| crystal | symmetry | case | method | remark | result |
|---|---|---|---|---|---|
| Mg$_2$In | P-62m | - | r2SCAN meta-GGA | doubtful | density of states N(E) averaged over approximately E$_F$ ± 0.2 eV 0.295 states/eV per atom |
| MgHgSn$_2$P$_4$ | I-4 | - | DFT-LDA | - | effective mass of electrons 0.06 m_0 |
| BaAl | Cmcm | - | HSE06 hybrid DFT | doubtful: it includes the strain energy of another functional's geometry | ΔE$_f$ -0.16 eV atom⁻¹ |
| Ca$_3$AlO | Pm-3m | under uniaxial strain of -0.5% in the [110] direction | DFT-LDA | - | lowest q = 0 optical phonon frequency ν$_{opt}$ (minus sign if imaginary) 145.9 1/cm |
| NaCd$_2$InSe$_3$S | Cm | - | DFT (PBEsol) | doubtful | static relative permittivity 9.6 |
| SnSc$_2$Se$_4$ | R-3m | - | r2SCAN+rVV10 | - | harmonic average of the effective mass of holes over crystal directions 0.646 m_0 |
| PbAl$_2$Si$_2$O$_8$ | P-3 | - | DFT (PBEsol) | - | mean atomic volume 13.8 A^3/atom |
| Na$_2$AlGaS$_3$Te | P1 | - | DFT (PBEsol) | - | effective mass of electrons 0.26 m_0 |
| K2Ba2AsP | P-4m2 | - | PET-OMat-S (machine-learned potential) | - | Hill shear modulus 9.58 GPa; VRH-averaged elastic modulus E 25.27 GPa; elastic constant C$_{11}$ 36.31 GPa; elastic constant C$_{12}$ 21.12 GPa; elastic constant C$_{13}$ 12.90 GPa; elastic constant C$_{33}$ 43.58 GPa |
| B$_2$ClBr$_5$ | Pm | at 2 GPa | HSE06+D3 | - | lowest q = 0 optical phonon frequency ν$_{opt}$ (minus sign if imaginary) 36.97 1/cm |
| Mg$_2$ScPb | P4/mmm | - | HSE06 hybrid DFT | - | θ$_D$^el 311.4 K |
| AgGa$_2$Zn$_5$ | I4/mmm | - | HSE06 hybrid DFT | - | mean atomic volume 16.1 A^3/atom |